Calculated properties

1. Zr4TiCrN6 [C2/m]: MACE-MPA-0 (machine-learned potential) lowest optical phonon frequency at Γ (imaginary shown as negative) 77.10 1/cm
2. Li3PSe4 [I-42m]: PET-OMAD-S (machine-learned potential) lowest optical phonon frequency at Γ (imaginary shown as negative) 44.51 1/cm
3. Cr4Mo [R-3m]: DFT-PBEsol lowest optical phonon frequency at Γ (imaginary shown as negative) 244.4 1/cm
4. MnNi7 [Im-3m]: DFT-PBEsol lowest optical phonon frequency at Γ (imaginary shown as negative) -96.28 1/cm